Task: estimate the PBE0-D3(BJ)//ωB97X-D3(BJ) result for gaseous YHEt2 (name: diethylhydridoyttrium) (remark: not checked against measurements).
Answer: vertical ionization energy 7.85 eV, adiabatic ionization energy (the cation is rearranged) 7.18 eV, adiabatic electron affinity (the anion is rearranged) 0.55 eV and anion vertical detachment energy (the anion is rearranged) 0.88 eV

Q: What does r2SCAN meta-GGA give for the Σ7 (21-30)[0001] symmetric tilt grain boundary in hcp Hf (remark: not checked against measurements; the work of separation may be too high; may not be converged; may depend on the cell's size)?
A: The work of separation is 3.47 J/m².